Computed values

ordered In$_{0.5}$Ga$_{0.5}$S, ultrathin sheet, -1.5% biaxial strain in its plane by GGA-PBEsol (remark: doubtful) → E$_{vac}$ − E$_{CBM}$ 4.4 eV
HfSnSeS3, sheet by r²SCAN → E$_{vac}$ − E$_{CBM}$ 6.2 eV
WAsBr, ultrathin sheet, +1% biaxial strain in its plane by HSE06@PBE (remark: doubtful) → E$_{vac}$ − E$_{CBM}$ 4.7 eV
Cu$_2$WS$_2$Se$_2$, ultrathin sheet by DFT-LDA (remark: doubtful) → E$_{vac}$ − E$_{CBM}$ 4.4 eV
BiSbSe$_3$, ultrathin sheet by r²SCAN (remark: doubtful) → E$_{vac}$ − E$_{CBM}$ 4.9 eV
GaAsP$_2$, ultrathin sheet, +1.5% uniaxial strain along a shortest lattice vector, other dimensions held by GGA-PBE (remark: doubtful) → E$_{vac}$ − E$_{CBM}$ 5.3 eV
PbBi$_2$Te$_4$, ultrathin sheet by GGA-PBEsol → E$_{vac}$ − E$_{CBM}$ 4.6 eV
LiAlI$_4$ (lithium tetraiodoaluminate), ultrathin sheet by AM05 → E$_{vac}$ − E$_{CBM}$ 4.0 eV
WCSe, ultrathin sheet, +3% biaxial strain in its plane by GGA-PBEsol → E$_{vac}$ − E$_{CBM}$ 4.2 eV
PbBr$_2$ (lead dibromide), ultrathin sheet by HSE06@PBE → E$_{vac}$ − E$_{CBM}$ 3.9 eV
CaCdCl$_4$, ultrathin sheet, -1.5% uniaxial strain in its plane, at right angles to a shortest lattice vector by GGA-PBE → E$_{vac}$ − E$_{CBM}$ 4.0 eV
Hf$_4$SeS$_3$Te$_4$, ultrathin sheet, +2% biaxial strain in its plane by r²SCAN (remark: doubtful) → E$_{vac}$ − E$_{CBM}$ 4.6 eV
ZrSnS$_4$, ultrathin sheet by HSE → E$_{vac}$ − E$_{CBM}$ 6.1 eV
MoSeTe, ultrathin sheet, +0.75% uniaxial strain in its plane, at right angles to a shortest lattice vector by GGA-PBE (remark: doubtful) → E$_{vac}$ − E$_{CBM}$ 4.3 eV
PtPI, ultrathin sheet, +4% biaxial strain in its plane by GGA-PBE (remark: doubtful) → E$_{vac}$ − E$_{CBM}$ 4.0 eV
AgInI$_2$, ultrathin sheet by DFT-LDA → E$_{vac}$ − E$_{CBM}$ 3.6 eV
HfNBr (hafnium nitride bromide), ultrathin sheet by GGA-PBE → E$_{vac}$ − E$_{CBM}$ 4.3 eV
FeGaO$_2$Cl$_2$, ultrathin sheet by GGA-PBEsol (remark: doubtful) → E$_{vac}$ − E$_{CBM}$ 6.2 eV
In6Se5S, sheet by HSE06@PBE (remark: doubtful) → E$_{vac}$ − E$_{CBM}$ 4.2 eV
Sb$_2$O$_3$ (diantimony trioxide), ultrathin sheet by r²SCAN → E$_{vac}$ − E$_{CBM}$ 2.0 eV
ordered W$_{0.5}$Mo$_{0.5}$Te$_2$, ultrathin sheet by HSEsol → E$_{vac}$ − E$_{CBM}$ 3.5 eV
ordered W$_{0.5}$Mo$_{0.5}$S$_2$, ultrathin sheet, +0.5% biaxial strain in its plane by GGA-PBE → E$_{vac}$ − E$_{CBM}$ 4.2 eV
SnPtS$_2$Se$_2$, ultrathin sheet by RPBE (remark: doubtful) → E$_{vac}$ − E$_{CBM}$ 4.8 eV
NbReS$_4$, ultrathin sheet, +0.8% biaxial strain in its plane by GGA-PBEsol → E$_{vac}$ − E$_{CBM}$ 4.7 eV
SnO (stannous oxide), ultrathin sheet, +1% biaxial strain in its plane by HSE → E$_{vac}$ − E$_{CBM}$ 2.8 eV
Hf2Sn2TeS3Se4, sheet, +2% biaxial strain in its plane by GGA-PBE → E$_{vac}$ − E$_{CBM}$ 5.6 eV
CdInAlTe$_4$, ultrathin sheet by TPSS → E$_{vac}$ − E$_{CBM}$ 4.2 eV
InGaSSe, ultrathin sheet by HSE (remark: doubtful) → E$_{vac}$ − E$_{CBM}$ 4.3 eV
GaS (gallium(II) sulfide), ultrathin sheet by GGA-PBEsol → E$_{vac}$ − E$_{CBM}$ 3.8 eV
PbP, ultrathin sheet by GGA-PBEsol → E$_{vac}$ − E$_{CBM}$ 4.7 eV
ordered W$_{0.5}$Mo$_{0.5}$Se$_2$, ultrathin sheet by HSE (remark: doubtful: the k-points may have missed a band edge, or a crossing of bands) → E$_{vac}$ − E$_{CBM}$ 5.1 eV
AlN (aluminum nitride), ultrathin sheet, -0.8% biaxial strain in its plane by GGA-PBE → E$_{vac}$ − E$_{CBM}$ 2.4 eV